DFT results

We ran r2SCAN on Ca3Pd2Au7 (R-3m) and found that its plasma frequency is 4.47 eV, its rms Fermi velocity is 6.77 ×10⁵ m/s, its resistivity times mean free path is 18.0 ×10⁻¹⁶ Ω m², its lowest plasma frequency is 3.88 eV, its highest plasma frequency is 4.74 eV and its resistivity times mean free path along best axis is 16.7 ×10⁻¹⁶ Ω m².
When calcium tantalum oxide (Ca<sub>4</sub>Ta<sub>2</sub>O<sub>9</sub>) (P6<sub>3</sub>/m, hexagonal) is calculated with r2SCAN, the shear modulus is 52.7 GPa, the Young's modulus is 136 GPa, the Poisson ratio is 0.29, the density is 5.32 g/cm³, the hydrostatic bulk modulus is 102 GPa and the universal anisotropy index is 0.28.
We ran r2SCAN+rVV10 on Rb2CuMnSe4 (Fddd) and found that its electron mass (along c) is 0.63 m_e, its electron mass (along b) is 1.0 m_e and its electron mass (along a) is 1.3 m_e.
When La<sub>2</sub>YCBi (P4/mmm, tetragonal) is calculated with r2SCAN+rVV10, the formation energy is -0.65 eV per atom.
We ran r2SCAN on Ti<sub>2</sub>CrPt<sub>2</sub>CuAl<sub>2</sub> (P-4m2, tetragonal) and found that its mean Bader basin volume (Ti) is 9.4 Å³, its mean Bader basin volume (Cr) is 14.0 Å³, its mean Bader basin volume (Pt) is 26.0 Å³, its mean Bader basin volume (Cu) is 14.8 Å³ and its mean Bader basin volume (Al) is 6.7 Å³.
We ran r2SCAN on Ni<sub>4</sub>Se<sub>3</sub>S (Pmn2<sub>1</sub>, orthorhombic) and found that its mean Bader charge (Ni) is 0.40 e, its mean Bader charge (Se) is -0.35 e and its mean Bader charge (S) is -0.56 e.
When potassium scandium antimonide (K<sub>3</sub>ScSb<sub>2</sub>) (Ibam, orthorhombic) is calculated with r2SCAN+rVV10, the electrons per atom (filled shells, Sb 5p) is 4.5 and the band centre from the valence band top (filled shells, Sb 5p) is -1.07 eV.
We ran r2SCAN on Hf<sub>5</sub>Ge<sub>3</sub>B (P6<sub>3</sub>/mcm, hexagonal) and found that its mean Bader charge (Hf) is 1.36 e, its mean Bader charge (Ge) is -1.68 e and its mean Bader charge (B) is -1.78 e.
When ytterbium uranium nitride (YbU<sub>4</sub>N<sub>5</sub>) (R-3m, rhombohedral) is calculated with r2SCAN, the states at Fermi level with spin-orbit coupling is 1.08 per eV per atom.
When lithium iridium chloride (LiIrCl<sub>6</sub>) (C2, monoclinic) is calculated with HSE06, the calculated least direct gap is 0.91 eV.
When calcium iridium phosphide (CaIr<sub>2</sub>P) (I4<sub>1</sub>/amd, tetragonal) is calculated with r2SCAN, the mean interband ε2 from 800 to 2500 nm is 30.
When the Sr-Pd-In compound SrPd<sub>2</sub>In (Pmmn, orthorhombic) is calculated with r2SCAN, the volume is 23.8 Å³ per atom.
We ran HSE06 on rubidium strontium plutonium oxide (Rb<sub>2</sub>SrPuO<sub>6</sub>) (Fm-3m, cubic) and found that its calculated band gap is 2.53 eV.
When KAc<sub>2</sub>(IO<sub>6</sub>)(O<sub>2</sub>) (P2/m, monoclinic) is calculated with r2SCAN, the field gradient Vzz (K) is 2.61 ×10²¹ V/m², the field gradient's asymmetry (K) is 0.09, the quadrupole coupling size (K) is 3.81 MHz, the highest NQR line (K) is 1.91 MHz, the field gradient Vzz (Ac) is -7.90 ×10²¹ V/m² and the field gradient's asymmetry (Ac) is 0.77.
We ran r2SCAN on strontium calcium ruthenium oxide (Sr<sub>2</sub>CaRuO<sub>6</sub>) (Fm-3m, cubic) and found that its mean spins with what they induce (Ru) is 1.98 μB.
We ran r2SCAN on zirconium titanium antimonide (ZrTi<sub>3</sub>Sb<sub>2</sub>) (Pmc2<sub>1</sub>, orthorhombic) and found that its states at the Fermi level per eV per atom of its element (Zr 4d) is 0.60, its states at the Fermi level per eV per atom of its element (Ti 3d) is 0.64, its states at the Fermi level per eV per atom of its element (Sb 5s) is 0.015 and its states at the Fermi level per eV per atom of its element (Sb 5p) is 0.091.